Calculated properties

* Ti4Cr2AlC5 (titanium chromium aluminum carbide) (space group P6_3/mmc): DFT (PBEsol) bulk modulus B0 220 GPa
* L21 Ni2NbSn: r2SCAN meta-GGA bulk modulus B0 189 GPa